Within r²SCAN+rVV10, the tungsten arsenide WAs2 [C2/m] is found to have a density of 10.96 g/cm^3, a decomposition energy (negative if stable) of 4 meV per atom, an energy of cohesion of 4.93 eV atom⁻¹ and a DOS at the Fermi level of 0.34 per eV per atom.
Gd4CN2Se [P2_1/m] was studied in DFT (r2SCAN), where its mean atomic volume equals 18.0 Å^3/atom.
the strontium manganese oxide Sr3Mn2O7 [I4/mmm] (non-spin-polarized) was studied in DFT-PBE, where its modulus of rigidity (G) equals 77 GPa and its E-modulus equals 198 GPa.
Within r²SCAN+rVV10, RbFe2Cl2F5 [P4/mbm] is found to have a largest atomic magnetic moment of 3.93 μB, a magnetization of 0.00 T and a FM stabilisation energy against the most favourable competing order of -178 meV per magnetic atom.
Within hybrid DFT (HSE06), Hf2CS2 [P-3m1] is found to have a computed band gap of 0.00 eV.
the cesium iron fluoride Cs2FeF6 [I4/mmm] was studied in r²SCAN+U, where its density equals 4.01 g/cm^3 and its decomposition energy (negative if stable) equals -35 meV per atom.
Within DFT (r2SCAN), Sc3NiPt2Al3 intermetallic [P-62m] is found to have a density of 7.29 g/cm^3, a decomposition energy (negative if stable) of 10 meV per atom, an energy of cohesion of 5.35 eV atom⁻¹ and a DOS at the Fermi level of 0.71 per eV per atom.
Within rev-vdW-DF2, MgH2F4 [P2_1/c] is found to have an area-normalized exfoliation energy of 11.3 meV Å⁻².
the rubidium strontium chloride RbSrCl3 [Cmcm] was studied in r²SCAN+rVV10, where its net magnetization equals 0.00 μB per atom.
Within r²SCAN+rVV10, BaIn2O4 [Fd-3m] is found to have a net magnetization of 0.00 μB per atom.
Within DFT (r2SCAN), the cobalt indium selenide Co4InSe4 [Cmmm] is found to have a mean atomic volume of 22.0 Å^3/atom.
Ba3SrNb2O9 [P321] was studied in DFT (r2SCAN), where its density equals 5.89 g/cm^3, its decomposition energy (negative if stable) equals 5 meV per atom and its energy of cohesion equals 6.27 eV atom⁻¹.
Within r²SCAN+U, the iron palladium fluoride FePdF5 [C2] is found to have a net magnetization of 0.43 μB per atom.
the potassium aluminum niobium oxide K3AlNb2O8 [P-3m1] was studied in DFT (r2SCAN), where its net magnetization equals 0.00 μB per atom.
HfTa4Ge3B [Cmcm] was studied in DFT-PBE, where its mean atomic volume equals 15.8 Å^3/atom.
CsMo2O11P2 [P2_1/c] was studied in r²SCAN+U, where its net magnetization equals 0.00 μB per atom.